r2SCAN with HSE06 band edges run on orthorhombic Pb5Zr2Ti3O15 (PZT 40/60) (Pmm2), V_{Ti}, 2h site at (0.5, 0.31, 0.45), under the most favorable growth conditions for the defect finished: formation energy E_f of the defect with charge +1 for a Fermi level at the top of the valence band = 3.82 eV, formation energy E_f of the defect with charge 0 for a Fermi level at the top of the valence band = 4.27 eV, formation energy E_f of the defect with charge -1 for a Fermi level at the top of the valence band = 5.09 eV, formation energy E_f of the defect with charge -2 for a Fermi level at the top of the valence band = 5.86 eV, formation energy E_f of the defect with charge -4 for a Fermi level at the top of the valence band = 6.82 eV
r2SCAN with HSE06 band edges run on Dy2OS2 (Pnma), Dy vacancy, site 4c at 0.16 0.25 0.76, in the growth that favours it most (remark: further charges may be stable) finished: formation energy with the Fermi level at midgap = 2.14 eV
r2SCAN meta-GGA run on monoclinic ordered Sc2Se0.5S2.5(001) (C2/m), top layer half a layer of S, then S and Sc, from the bulk band edges finished: electron affinity χ = 6.11 eV
r2SCAN+rVV10 run on monoclinic BaPd2Bi2(100) (P2_1/m), top layer Bi, then BaPdBi finished: γ_surf = 0.79 J m⁻²
r2SCAN meta-GGA run on eta-Nb3Cr3C(110), top layer half a layer of Cr, then Nb2Cr3C finished: E_vac − E_F = 3.95 eV
HSE06 hybrid DFT run on orthorhombic Rb2Se3(010) (Cmc2_1), top layer Se, then 2 Se, from the bulk band edges finished: electron affinity χ = 3.65 eV
r2SCAN with HSE06 band edges run on cubic scandium oxide, Cl_{O} finished: (0/+) thermodynamic transition level above the valence band edge = 4.89 eV, (0/+) thermodynamic transition level below the conduction band edge = 0.81 eV, (-/0) thermodynamic transition level above the valence band edge = 5.18 eV, (-/0) thermodynamic transition level below the conduction band edge = 0.51 eV
r2SCAN meta-GGA run on tetragonal ScCrPd6(100) (P4/mmm), top layer ScCrPd2, then 4 Pd and, on the other side, top layer 4 Pd, then ScCrPd2 finished: average surface energy of the two slab faces = 1.74 J m⁻², average isotropic surface stress (positive = tensile) = 1.7 N/m